DFT results

| Formula | Space group | System | Method | Remark | Ionization energy [eV] |
|---|---|---|---|---|---|
| SrAg2Te2 | P-3m1 | (10-11) surface plane, 10.6 Å thick | LDA | - | 4.40 |
| LaSbO4 | C2/c | (001) surface plane, 6.1 Å thick | HLE16 | - | 7.44 |
| In4AlP2As3 | Cm | (010) surface plane, 6.3 Å thick | GGA-PBEsol | - | 5.17 |
| Ca2SCl2 | R-3m | nanosheet, 3L | sX-LDA | - | 7.74 |
| BaCoF6 | R-3m | (11-20) surface plane, 3.6 Å thick | HSE | - | 9.98 |
| Cs2AgCuO4 | Amm2 | (010) surface plane, 10.4 Å thick | r²SCAN | - | 3.72 |
| CdZnSe2 | Pmn21 | (100) surface plane, 8.2 Å thick | SCAN | - | 6.09 |
| Hf2Pt3S7Se3 | - | neutral Se vacancy (site 1 of 3) in a sheet, 30-atom cell | BEEF-vdW | doubtful | 5.56 |